Q: What does TM give for Sc₅In₃ in Cmmm (remark: doubtful: it includes the strain energy of another functional's geometry)?
A: The energy per atom referenced to the P4/mmm structure is 2.51 meV/atom.

Task: estimate the HSE06 hybrid DFT result for ThPb in Pm3̄m (remark: doubtful: it includes the strain energy of another functional's geometry).
Answer: energy per atom referenced to the P4/mmm structure 136.0 meV/atom

Task: estimate the TM result for AuCu₂Al in F4̄3m (remark: doubtful: it includes the strain energy of another functional's geometry).
Answer: energy per atom referenced to the P4/mmm structure 11.73 meV/atom

Q: What does AM05 give for Y₂ZnIn in Fm3̄m (remark: doubtful: it includes the strain energy of another functional's geometry)?
A: The energy per atom referenced to the P4/mmm structure is 16.30 meV/atom.

Task: estimate the RPA@PBEsol result for L10 CoNi (relaxed from Cmmm) (remark: doubtful: it includes the strain energy of another functional's geometry).
Answer: energy per atom referenced to the P4/mmm structure 0.24 meV/atom

Task: estimate the DFT (PBEsol) result for Cd₅Cu in Cmmm.
Answer: energy per atom referenced to the P4/mmm structure 24.56 meV/atom

Q: What does WC give for CaPbSn₂O₆ in Pmm2 (remark: doubtful: it includes the strain energy of another functional's geometry)?
A: The energy per atom referenced to the P4/mmm structure is -23.46 meV/atom.

Q: What does EAM (force field) give for FeAu in Pm3̄m (remark: not the ground state)?
A: The energy per atom referenced to the P4/mmm structure is 8.52 meV/atom.

Q: What does HSE06 hybrid DFT give for VPd₂Au in Cmcm (remark: not the ground state; doubtful)?
A: The energy per atom referenced to the P4/mmm structure is -177.3 meV/atom.

Task: estimate the DFT-LDA result for V₆MoFe in Pm3̄ (remark: doubtful: it includes the strain energy of another functional's geometry).
Answer: energy per atom referenced to the P4/mmm structure 66.14 meV/atom

Q: What does WC give for VCu₃ in P6₃/mmc (remark: not the ground state; doubtful: it includes the strain energy of another functional's geometry)?
A: The energy per atom referenced to the P4/mmm structure is 150.6 meV/atom.

Q: What does MEAM (force field) give for CrCo in P6̄m2?
A: The energy per atom referenced to the P4/mmm structure is -46.50 meV/atom.